Computed values

When the Ir_Si defect in beta-Si3N4 (with the pure elements as reservoirs) is calculated with rev-vdW-DF2 with HSE06 band edges (remark: not checked against measurements), the E_form (E_F at midgap) is 7.76 eV and the ground-state defect charge for E_F − E_V = E_g/2 is 0.00 e.
We ran r2SCAN with HSE06 band edges on the Ce_Y defect in cubic Y2O3 (Ia-3, no. 206) (on the 8a site with 6 O neighbours at a mean 2.28 Å, with the pure elements as reservoirs) (remark: not checked against measurements) and found that its E_form (E_F at midgap) is 0.05 eV and its ground-state defect charge for E_F − E_V = E_g/2 is 1 e.
When the Na_Al defect in zinc blende AlP (with the pure elements as reservoirs) is calculated with HSE06 (remark: not checked against measurements), the E_form (E_F at midgap) is 3.81 eV, the ground-state defect charge for E_F − E_V = E_g/2 is -1 e, the energy of formation for net charge +1 with the electron chemical potential at the VBM is 3.81 eV, the energy of formation for net charge 0 with the electron chemical potential at the VBM is 4.04 eV, the energy of formation for net charge -1 with the electron chemical potential at the VBM is 4.96 eV and the energy of formation for net charge -2 with the electron chemical potential at the VBM is 6.12 eV.
When interstitial Mo in cubic SrTiO3 (Pm-3m) (with the pure elements as reservoirs) is calculated with HSE06 (remark: a lower state may be missing; a hybrid suits this metal reservoir poorly; not checked against measurements), the E_form (E_F at midgap) is 1.45 eV, the ground-state defect charge for E_F − E_V = E_g/2 is 5 e, the energy of formation for net charge +5 with the electron chemical potential at the VBM is -6.88 eV, the energy of formation for net charge +4 with the electron chemical potential at the VBM is -4.76 eV, the energy of formation for net charge +2 with the electron chemical potential at the VBM is 0.48 eV and the energy of formation for net charge +1 with the electron chemical potential at the VBM is 3.32 eV.